Calculated properties

r2SCAN+rVV10 run on C₁₇H₁₃ClN₄O (space group P1̄) finished: m*_DOS (electrons) = 7.5 m_0, conduction-band effective DOS at 300 K = 5.1e+20 per cm³, energy separation between the two lowest conduction bands = 0.15 eV, effective hole mass = 6.0 m_0, effective hole mass for density of states calculations = 5.8 m_0, effective density of states in the valence band at 300 K = 3.5e+20 per cm³